DFT results

AlN(10-10), with one OH on each top Al and one H on each top N, etch step *Al + *OH + HI(g) → *Al-I + H2O(g) (HI turning OH into H2O), 0.93 nm² cell / r²SCAN+rVV10 (remark: the surface is metastable, as it has a lower form) / Al-I distance in the product between the atoms that were meant to bond: 4.00 Å